Calculated properties

Crystal, Symmetry, Case, Functional, Remark, Result
m-O2Zr, -, "Os-on-Zr substitution (OsZr), total magnetic moment 2 μB for q = +2 and 3 μB for q = +1", HISS, a lower electronic state was found; such values missed their lab check, emission FWHM at 0 K for electron capture in charge state +2 0.60 eV
cubic O3Y2, "Ia-3, #206", "O vacancy (VO), total magnetic moment 0 μB for q = 0 and 1 μB for q = -1", hybrid DFT (HSE06), the host also self-traps holes; such values missed their lab check, photoluminescence linewidth at 0 K for recombination of a valence-band hole with the defect in charge state -1 0.47 eV
baddeleyite-type HfO2, -, "H–C complex (H_i–C_O), O site in a shell of 3 Hf, mean radius 2.08 Å, charge states +2 and +1 with net moments of 1 μB and 0 μB respectively", DD-r2SCAN, it has rearranged away from the named sites; one charge is never the lowest (negative U); the host also self-traps holes; such values missed their lab check, photoluminescence linewidth at 0 K for recombination of a valence-band hole with the defect in charge state +1 0.56 eV
α-quartz O2Si, "P3221, #154", "Pd-on-Si substitution (PdSi), μ_tot(q = 0) = 2 μB, μ_tot(q = -1) = 1 μB, q = 0 in a metastable atomic configuration", DD-r2SCAN, a lower state was found; such values missed their lab check, emission FWHM at 0 K for electron capture in charge state 0 0.57 eV; photoluminescence linewidth at 0 K for recombination of a valence-band hole with the defect in charge state -1 0.56 eV
4H-CSi, "P63mc, #186", "Os-on-Si substitution (OsSi), at the h site of Si, total magnetic moment 0 μ_B for q = 0 and 1 μ_B for q = -1", hybrid DFT (HSE06), such values missed their lab check, photoluminescence linewidth at 0 K for recombination of a valence-band hole with the defect in charge state -1 0.37 eV
hafnon (HfO4Si), -, "Si vacancy (VSi), μ_tot(q = -1) = 1 μB, μ_tot(q = -2) = 2 μB, q = -2 in a metastable atomic configuration", HISS, one charge is never the lowest (negative U); a lower electronic state was found; such values missed their lab check, photoluminescence linewidth at 0 K for recombination of a valence-band hole with the defect in charge state -2 0.54 eV
diamond cubic Si, Fd-3m, "B on Si's site next to interstitial Ni, net spin 1 μB at charge 0 and 0 μB at charge -1", hybrid DFT (HSE06), such values missed their lab check, emission FWHM at 0 K for electron capture in charge state 0 0.09 eV; photoluminescence linewidth at 0 K for recombination of a valence-band hole with the defect in charge state -1 0.14 eV
β-N4Si3, -, "Os-on-Si substitution (OsSi), total magnetic moment 0 μB for q = 0 and 1 μB for q = -1", DD-r2SCAN, such values missed their lab check, photoluminescence linewidth at 0 K for recombination of a valence-band hole with the defect in charge state -1 0.53 eV
GaN, -, "Cd-on-Ga substitution (CdGa), total magnetic moment 1 μB for q = 0 and 0 μB for q = -1", DFT (r2SCAN), such values missed their lab check, emission FWHM at 0 K for electron capture in charge state 0 0.30 eV
β-Ga2O3, -, "O vacancy (VO), 4-coordinate O site, mean O–Ga bond length 2.01 Å, spin-only moments 0 μB (charge +2) and 1 μB (charge +1), charge +1 in a higher-lying local minimum", DFT (r2SCAN), one charge is never the lowest (negative U); the host also self-traps holes; such values missed their lab check, photoluminescence linewidth at 0 K for recombination of a valence-band hole with the defect in charge state +1 0.51 eV
AlN, -, "vacancy–Be complex (VAl–BeAl), total magnetic moment 0 μB for q = -2 and 1 μB for q = -3", HISS, the spin is unsure; may be a broken-symmetry spin state; the pair isn't bound at some charges; such values missed their lab check, emission FWHM at 0 K for electron capture in charge state -2 0.60 eV; photoluminescence linewidth at 0 K for recombination of a valence-band hole with the defect in charge state -3 0.58 eV
Ge, -, "N-vacancy complex (VGe–NGe), total magnetic moment 0 μB for q = -1 and 1 μB for q = -2", hybrid DFT (HSE06), the spin is unsure; depends on the cell's size; such values missed their lab check, emission FWHM at 0 K for electron capture in charge state -1 0.08 eV; photoluminescence linewidth at 0 K for recombination of a valence-band hole with the defect in charge state -2 0.05 eV
zinc-blende SiGe, F-43m, "Re on Si's site, an ordered alloy, net spin 1 μB at charge 0 and 0 μB at charge -1", hybrid DFT (HSE06), such values missed their lab check, emission FWHM at 0 K for electron capture in charge state 0 0.08 eV; photoluminescence linewidth at 0 K for recombination of a valence-band hole with the defect in charge state -1 0.08 eV
monoclinic GaInO4Zn, "P2/m, #10", "Pt-on-Ga substitution (PtGa), ordered cation arrangement, net magnetization 1 μB (q = +2), 0 μB (q = +1)", HISS, such values missed their lab check, emission FWHM at 0 K for electron capture in charge state +2 0.50 eV
hexagonal La2O3, -, "O vacancy (VO), O site in a shell of 6 La, mean radius 2.73 Å, charge states +1 and 0 with net moments of 1 μB and 0 μB respectively", HISS, such values missed their lab check, emission FWHM at 0 K for electron capture in charge state +1 0.40 eV
α-Al2O3, R-3c, "Pd on Al's site, net spin 2 μB at charge -1 and 1 μB at charge -2", HISS, such values missed their lab check, photoluminescence linewidth at 0 K for recombination of a valence-band hole with the defect in charge state -2 0.68 eV